hybrid DFT (HSE06) predicts that an antimony-on-sulfur substitution in K$_{2}$WO$_{3}$S (space group P$\bar{1}$) (1/4 substitution) has a calculated widest gap near the Fermi level of 1.627 eV, a calculated gap between filled and empty levels of 1.332 eV, a net spin moment of the cell of 1 μB and a largest spin moment on one atom of 0.354 μB.
DFT (LDA) gives a nanosheet of InAlS$_{3}$ (space group C2/m) (1L nanosheet) an electron affinity of 5.2 eV.
DFT (PBEsol) predicts that In substituting for Co in La2CoPtO6 (space group P21/c) (1 in 4) has a net spin moment of the cell of 8 μB and a largest spin moment on one atom of 2.197 μB.
PBEsol+DMFT predicts that Sn substituting for As in H2CuFe2As2O10 (space group P-1) (1 in 4) (remark: not the ground state) has a largest lasting moment of a d shell in the paramagnet of 4.713 μB and a largest instantaneous moment of a d shell of 4.740 μB.
DFT (r2SCAN) gives the (110) facet of Nb$_{5}$Mn$_{4}$Ru (space group P4/mmm) (8.6 Å slab) (remark: doubtful: the cells may be in different spin or electronic states, so their differences needn't come from the stated change) a density of states within about 0.2 eV of the Fermi level of 0.706 states/eV per atom.
DFT (r2SCAN) gives La$_{2}$PtNiZn$_{4}$ (space group Amm2) an energy of formation of -0.6 eV/atom.
DFT (r2SCAN) predicts that a mercury-on-sodium substitution in rhombohedral NaNbO$_{3}$ (space group R3c) (1/8 substitution) has a net spin moment of the cell of 1 μB and a largest spin moment on one atom of 0.266 μB.
MACE-MPA-0 (machine-learned potential) predicts that a neutral potassium monovacancy in KScSeTe (space group R3m) (supercell size: 28 atoms, reference: pure elements) has a defect formation energy of 1.7 eV.
vdW-DF gives Rh5CoAl4 (space group P4/mmm) (remark: doubtful: it includes the strain energy of another functional's geometry) an energy of formation of -0.8 eV/atom.
MACE-MPA-0 (machine-learned potential) predicts that ordered Hf$_{0.25}$Zr$_{0.75}$TiMnRu (space group P$\bar{4}$3m) has a transverse speed of sound in a polycrystal of 2.954 km/s and an elastic Debye temperature of 393.5 K.
r²SCAN+SOC predicts that the (101) facet of TaCu$_{5}$ (space group P4/mmm) (7.8 Å slab) (remark: doubtful: it includes the strain energy of another functional's geometry) has a surface energy of 2.0 J/m2.
mBEEF predicts that a niobium-on-tantalum substitution in TaNi$_{6}$Ga (space group P4/mmm) (1/4 substitution) (remark: doubtful: the average over energy may be far from the value at the Fermi level itself, and can even change the other way) has a density of states within about 0.4 eV of the Fermi level of 0.442 states/eV per atom.